formula  symmetry  case  functional  density of states within about 0.4 eV of the Fermi level [states/eV per atom]  spin polarisation near the Fermi level [%]  largest spin moment on one atom [μB]
Mo1 S8 Ti2 Zr1  #10  cell parameters taken from Ti2ZrMoSe8  mBEEF  0.226  89.11  1.809